{"compound": "Ti3NbCo8", "space_group": "Cm", "system": "Zr substituting for Ti (next to 12 Co and 4 Ti), 1 in 9", "method": "PET-OMAD-S (machine-learned potential)", "substitution energy E_sub [eV]": -0.01}
{"compound": "Cd8S5Te3", "space_group": "Cm, #8", "system": "N substitutional on S (N_{S}) (site 5 of 5), 1/10 substitution", "method": "DFT-PBEsol", "substitution energy E_sub [eV]": 3.30}
{"compound": "La2AsBi", "space_group": "R-3m, #166", "system": "S substitutional on Bi (S_{Bi}), 1/7 substitution", "method": "DFT-PBEsol", "substitution energy E_sub [eV]": -2.29}
{"compound": "CoGa2", "space_group": "Fddd, #70", "system": "Ni substitutional on Co (Ni_{Co}), 1/12 substitution", "method": "DFT-HSE06", "substitution energy E_sub [eV]": -1.03}
{"compound": "BaCaAu2", "space_group": "P4/mmm, #123", "system": "Sr substitutional on Ca (Sr_{Ca}), 1/8 substitution", "method": "PET-MAD-S 1.6 (machine-learned potential)", "substitution energy E_sub [eV]": 0.06}
{"compound": "Hg3ZnS2Se2", "space_group": "Pmm2, #25", "system": "As substitutional on Se (As_{Se}), 1/8 substitution", "method": "r2SCAN+D3(BJ)", "substitution energy E_sub [eV]": 1.49}
{"compound": "AlB2-type zirconium diboride", "system": "Zn substitutional on Zr (Zn_{Zr}), 1/8 substitution", "method": "r2SCAN+rVV10", "substitution energy E_sub [eV]": 4.97}
{"compound": "Ni3AgCu2Sn2", "space_group": "P-4m2, #115", "system": "Pt substitutional on Ag (Pt_{Ag}), 1/4 substitution", "method": "DFT-HSE06", "remark": "doubtful: it relaxed to a cell whose proportions differ from the given one's by over 8%", "substitution energy E_sub [eV]": -1.34}
{"compound": "Ga7As3Sb4", "space_group": "Cm", "system": "Si substituting for Ga (site 5 of 7), 1 in 21", "method": "r2SCAN+SOC", "remark": "doubtful: it includes the strain energy of another functional's geometry", "substitution energy E_sub [eV]": 1.32}
{"compound": "anti-NiAs-type niobium nitride", "system": "Ba substitutional on Nb (Ba_{Nb}), 1/24 substitution", "method": "DFT-r2SCAN", "substitution energy E_sub [eV]": 6.07}
{"compound": "β-GaSe", "space_group": "P63/mmc", "system": "Na substituting for Se, 1 in 16", "method": "DFT (LDA)", "remark": "doubtful: it includes the strain energy of another functional's geometry", "substitution energy E_sub [eV]": 1.83}
{"compound": "TaRe3S4Te4", "space_group": "R3m, #160", "system": "Sb substitutional on Ta (Sb_{Ta}), 1/4 substitution", "method": "DFT-HSE06", "substitution energy E_sub [eV]": 3.31}
{"compound": "Hf6MnSn2", "space_group": "P-62m, #189", "system": "Bi substitutional on Sn (Bi_{Sn}), 1/6 substitution", "method": "DFT-r2SCAN", "remark": "doubtful", "substitution energy E_sub [eV]": 0.55}
{"compound": "Sr5Pb3F", "space_group": "Fmmm, #69", "system": "Sb substitutional on Pb (Sb_{Pb}) (9-fold site), 1/12 substitution", "method": "DFT-r2SCAN", "substitution energy E_sub [eV]": -1.37}
{"compound": "Ni", "space_group": "Fm-3m", "system": "Pb substituting for Ni, 1 in 27", "method": "DFT-PBEsol", "substitution energy E_sub [eV]": 1.43}
{"compound": "YScPt4Al2", "space_group": "P-6m2, #187", "system": "Sn substitutional on Al (Sn_{Al}), 1/8 substitution", "method": "DFT-r2SCAN", "substitution energy E_sub [eV]": 1.00}
{"compound": "Hf2PSe2", "space_group": "R-3m, #166", "system": "Mo substitutional on Hf (Mo_{Hf}), 1/14 substitution", "method": "r2SCAN+D3(BJ)", "remark": "doubtful", "substitution energy E_sub [eV]": 2.63}
{"compound": "InAlP2", "space_group": "I-42d, #122", "system": "Zn substitutional on In (Zn_{In}), 1/8 substitution", "method": "PET-MAD-S 1.6 (machine-learned potential)", "substitution energy E_sub [eV]": 0.29}
{"compound": "Pt8Au", "space_group": "I4/mmm, #139", "system": "Ga substitutional on Pt (Ga_{Pt}) (next to 1 Au and 11 Pt), 1/24 substitution", "method": "DFT-r2SCAN", "substitution energy E_sub [eV]": -1.76}
{"compound": "L12 Pt3Ag", "system": "beryllium substituting for silver, 1 in 8", "method": "DFT-HSE06", "remark": "doubtful: it includes the strain energy of another functional's geometry", "substitution energy E_sub [eV]": -1.24}
{"compound": "Cd2SSe", "space_group": "P-1, #2", "system": "Cl substitutional on S (Cl_{S}) (site 1 of 2), 1/9 substitution", "method": "DFT-PBEsol", "remark": "doubtful", "substitution energy E_sub [eV]": -1.00}
{"compound": "Fr2ZnTe2", "space_group": "C2/c", "system": "Bi substituting for Te, 1 in 12", "method": "r2SCAN+D3(BJ)-ATM", "substitution energy E_sub [eV]": 2.23}
{"compound": "NbNiGe", "space_group": "I4/mmm, #139", "system": "Ga substitutional on Ge (Ga_{Ge}), 1/10 substitution", "method": "DFT-PBEsol", "substitution energy E_sub [eV]": 0.45}
{"compound": "ScRh2CoB", "space_group": "P4/mmm", "system": "Mn substituting for Rh, 1 in 12", "method": "DFT-r2SCAN", "substitution energy E_sub [eV]": 1.11}
{"compound": "chalcopyrite AgInS2", "space_group": "I-42d", "system": "V substituting for In, 1 in 10", "method": "DFT-r2SCAN", "substitution energy E_sub [eV]": -0.50}
{"compound": "molybdenum mononitride", "space_group": "P31c, #159", "system": "Zr substitutional on Mo (Zr_{Mo}) (site 1 of 2), 1/16 substitution", "method": "DFT (LDA)", "remark": "doubtful: it includes the strain energy of another functional's geometry", "substitution energy E_sub [eV]": -1.97}
{"compound": "chalcopyrite ZnGeP2", "space_group": "I-42d", "system": "Ru substituting for Zn, 1 in 8", "method": "DFT-r2SCAN", "substitution energy E_sub [eV]": 1.26}
{"compound": "NiPt", "space_group": "C2/m, #12", "system": "Co substitutional on Ni (Co_{Ni}) (next to 4 Ni and 8 Pt), 1/16 substitution", "method": "DFT-PBEsol", "remark": "doubtful: it relaxed to a cell whose proportions differ from the given one's by over 8%", "substitution energy E_sub [eV]": -0.04}
{"compound": "Hf3Te2", "space_group": "I4/mmm", "system": "Fe substituting for Hf (13-fold site), 1 in 15", "method": "rVV10", "substitution energy E_sub [eV]": 1.53}
{"compound": "Ti4VC2N3", "space_group": "R3m, #160", "system": "Sn substitutional on Ti (Sn_{Ti}) (site 1 of 4), 1/16 substitution", "method": "DFT-r2SCAN", "substitution energy E_sub [eV]": 6.92}
{"compound": "magnesium tetraboride", "space_group": "Pnma, #62", "system": "Cd substitutional on B (Cd_{B}) (4-fold site), 1/32 substitution", "method": "DFT-PBEsol", "substitution energy E_sub [eV]": 5.27}
{"compound": "Ga4Al2P3As3", "space_group": "Pm", "system": "Sn substituting for P (site 1 of 3), 1 in 6", "method": "SevenNet-l3i5 (machine-learned potential)", "substitution energy E_sub [eV]": 1.77}